Computed values

At the r2SCAN+rVV10 level, (0001)-oriented wurtzite Al0.86B0.14N between short-circuited vanadium-terminated VN(111) electrodes (8 cation planes thick, ordered alloy with zigzag chains of the rarer cation, rock-salt VN strained to fit the film, single domain, at the interface that the polarization points toward) (remark: not checked against measurements; an interface reacted; the film reconstructed here) shows an areal density of contacts from the film's N to the electrode's V of 5.4 per nm², a shortest length of contacts from the film's N to the electrode's V of 2.02 Å, a mean length of contacts from the film's N to the electrode's V of 2.06 Å, an areal density of contacts from the film's Al to the electrode's V of 21.5 per nm², a shortest length of contacts from the film's Al to the electrode's V of 2.63 Å and a mean length of contacts from the film's Al to the electrode's V of 2.86 Å.